{"compound": "Pd₃Rh₂", "space_group": "No. 166", "method": "PET-OMat-S (machine-learned potential)", "volume [Å³ per atom]": 14.8}
{"compound": "Nb2Cr3Mo", "space_group": "R-3m", "method": "HSE12s", "volume [Å³ per atom]": 14.3}
{"compound": "BaRhBiO6", "space_group": "P312", "method": "SevenNet-l3i5 (machine-learned potential)", "volume [Å³ per atom]": 16.9}
{"compound": "CrF₆MgRb", "space_group": "No. 149", "method": "r2SCAN", "volume [Å³ per atom]": 16.0}
{"compound": "Ga₃NiRh₂Zr₃", "space_group": "No. 189", "method": "PET-OMat-S (machine-learned potential)", "volume [Å³ per atom]": 16.8}
{"compound": "FNbO₇SbTa", "space_group": "No. 38", "method": "PBEsol", "volume [Å³ per atom]": 12.0}
{"compound": "ordered CuInTe₀.₅Se₀.₅S", "space_group": "No. 1", "method": "PET-OMat-S+D3(BJ) (machine-learned potential)", "volume [Å³ per atom]": 23.8}
{"compound": "Au₈Hf₂Zn", "space_group": "No. 71", "method": "r2SCAN", "volume [Å³ per atom]": 18.0}
{"compound": "Pd20Ag3Au", "space_group": "I4/mmm", "method": "r2SCAN", "volume [Å³ per atom]": 15.3}
{"compound": "La₃O₆Sc₂Y", "space_group": "No. 12", "method": "PBEsol", "volume [Å³ per atom]": 19.4}
{"compound": "orthorhombic CaO₃Pb", "method": "r2SCAN", "volume [Å³ per atom]": 13.7}
{"compound": "AlAs₂HfZr₅", "space_group": "No. 38", "method": "PBEsol", "volume [Å³ per atom]": 19.7}
{"compound": "CoCu₄Pt₃", "space_group": "No. 2", "method": "r2SCAN+rVV10", "volume [Å³ per atom]": 13.0}
{"compound": "NbO₅Ta", "space_group": "No. 129", "method": "PET-OMAD-S (machine-learned potential)", "volume [Å³ per atom]": 14.1}
{"compound": "Np₂Rh₉Ta", "space_group": "No. 164", "method": "HISS", "remark": "doubtful: the cell isn't fully relaxed", "volume [Å³ per atom]": 15.5}
{"compound": "Al₃Nb₂Pt₃", "space_group": "No. 59", "method": "PBEsol", "volume [Å³ per atom]": 15.5}